Calculated properties

At the binary-encounter-Bethe (BEB) theory on Hartree-Fock orbitals with an ωB97M-V threshold level, gaseous Si(vinyl)4 (name: tetravinylsilane) (remark: not checked against measurements) shows a total electron-impact ionization cross section at 70 eV of 22.2 Å², a total electron-impact ionization cross section at 100 eV of 21.4 Å², a total electron-impact ionization cross section at 200 eV of 16.7 Å², a total electron-impact ionization cross section at 500 eV of 9.68 Å² and a total electron-impact ionization cross section at 1000 eV of 5.83 Å².
At the binary-encounter-Bethe (BEB) theory on Hartree-Fock orbitals with an ωB97M-V threshold level, gaseous Al(NCO) (name: (isocyanato)aluminium) (remark: not checked against measurements) shows a total electron-impact ionization cross section at 70 eV of 7.19 Å², a total electron-impact ionization cross section at 100 eV of 6.97 Å², a total electron-impact ionization cross section at 200 eV of 5.56 Å², a total electron-impact ionization cross section at 500 eV of 3.30 Å² and a total electron-impact ionization cross section at 1000 eV of 2.01 Å².
At the binary-encounter-Bethe (BEB) theory on Hartree-Fock orbitals with an ωB97M-V threshold level, gaseous OsOF (name: fluorooxoosmium) (remark: not checked against measurements; its ionization threshold is unsure; Hartree-Fock's electronic state may differ from DFT's) shows a total electron-impact ionization cross section at 70 eV of 6.90 Å², a total electron-impact ionization cross section at 100 eV of 7.05 Å², a total electron-impact ionization cross section at 200 eV of 6.09 Å², a total electron-impact ionization cross section at 500 eV of 3.85 Å² and a total electron-impact ionization cross section at 1000 eV of 2.41 Å².
According to binary-encounter-Bethe (BEB) theory on Hartree-Fock orbitals with an ωB97M-V threshold, gaseous SnI3 (name: tin triiodide) (remark: not checked against measurements) has a total electron-impact ionization cross section at 70 eV of 18.7 Å², a total electron-impact ionization cross section at 100 eV of 17.0 Å², a total electron-impact ionization cross section at 200 eV of 12.1 Å², a total electron-impact ionization cross section at 500 eV of 6.57 Å² and a total electron-impact ionization cross section at 1000 eV of 3.85 Å².
At the binary-encounter-Bethe (BEB) theory on Hartree-Fock orbitals with an ωB97M-V threshold level, gaseous PH(NHMe)2 (name: bis(methylamino)phosphine) (remark: not checked against measurements) shows a total electron-impact ionization cross section at 70 eV of 14.1 Å², a total electron-impact ionization cross section at 100 eV of 13.6 Å², a total electron-impact ionization cross section at 200 eV of 10.7 Å², a total electron-impact ionization cross section at 500 eV of 6.26 Å² and a total electron-impact ionization cross section at 1000 eV of 3.79 Å².
At the binary-encounter-Bethe (BEB) theory on Hartree-Fock orbitals with an ωB97M-V threshold level, gaseous NMe2Pr (name: N,N-dimethylpropylamine) (remark: not checked against measurements) shows a total electron-impact ionization cross section at 70 eV of 15.9 Å², a total electron-impact ionization cross section at 100 eV of 15.6 Å², a total electron-impact ionization cross section at 200 eV of 12.4 Å², a total electron-impact ionization cross section at 500 eV of 7.26 Å² and a total electron-impact ionization cross section at 1000 eV of 4.40 Å².
According to binary-encounter-Bethe (BEB) theory on Hartree-Fock orbitals with an ωB97M-V threshold, gaseous SiMe(OEt)3 (name: triethoxy(methyl)silane) (remark: not checked against measurements) has a total electron-impact ionization cross section at 70 eV of 25.0 Å², a total electron-impact ionization cross section at 100 eV of 24.9 Å², a total electron-impact ionization cross section at 200 eV of 20.3 Å², a total electron-impact ionization cross section at 500 eV of 12.2 Å² and a total electron-impact ionization cross section at 1000 eV of 7.43 Å².
At the binary-encounter-Bethe (BEB) theory on Hartree-Fock orbitals with an ωB97M-V threshold level, gaseous SiHFCl (name: chlorofluorosilyl radical) (remark: not checked against measurements) shows a total electron-impact ionization cross section at 70 eV of 7.00 Å², a total electron-impact ionization cross section at 100 eV of 6.86 Å², a total electron-impact ionization cross section at 200 eV of 5.50 Å², a total electron-impact ionization cross section at 500 eV of 3.27 Å² and a total electron-impact ionization cross section at 1000 eV of 1.99 Å².
At the binary-encounter-Bethe (BEB) theory on Hartree-Fock orbitals with an ωB97M-V threshold level, gaseous InHEt2 (name: diethylhydridoindium) (remark: not checked against measurements) shows a total electron-impact ionization cross section at 70 eV of 15.9 Å², a total electron-impact ionization cross section at 100 eV of 15.5 Å², a total electron-impact ionization cross section at 200 eV of 12.3 Å², a total electron-impact ionization cross section at 500 eV of 7.34 Å² and a total electron-impact ionization cross section at 1000 eV of 4.49 Å².
At the binary-encounter-Bethe (BEB) theory on Hartree-Fock orbitals with an ωB97M-V threshold level, gaseous ZnMe2(NH3) (name: amminedimethylzinc) (remark: not checked against measurements) shows a total electron-impact ionization cross section at 70 eV of 12.4 Å², a total electron-impact ionization cross section at 100 eV of 12.1 Å², a total electron-impact ionization cross section at 200 eV of 9.92 Å², a total electron-impact ionization cross section at 500 eV of 6.11 Å² and a total electron-impact ionization cross section at 1000 eV of 3.83 Å².
At the binary-encounter-Bethe (BEB) theory on Hartree-Fock orbitals with an ωB97M-V threshold level, gaseous CrO2(NH2)2 (name: diamidodioxochromium) (remark: not checked against measurements; its ionization threshold is unsure; Hartree-Fock's electronic state may differ from DFT's; a structure keeps a stray imaginary mode) shows a total electron-impact ionization cross section at 70 eV of 10.0 Å², a total electron-impact ionization cross section at 100 eV of 10.3 Å², a total electron-impact ionization cross section at 200 eV of 8.86 Å², a total electron-impact ionization cross section at 500 eV of 5.58 Å² and a total electron-impact ionization cross section at 1000 eV of 3.48 Å².
According to binary-encounter-Bethe (BEB) theory on Hartree-Fock orbitals with an ωB97M-V threshold, gaseous GaH3(NHMe2) (name: (dimethylamine)trihydridogallium) (remark: not checked against measurements) has a total electron-impact ionization cross section at 70 eV of 12.1 Å², a total electron-impact ionization cross section at 100 eV of 11.8 Å², a total electron-impact ionization cross section at 200 eV of 9.44 Å², a total electron-impact ionization cross section at 500 eV of 5.71 Å² and a total electron-impact ionization cross section at 1000 eV of 3.54 Å².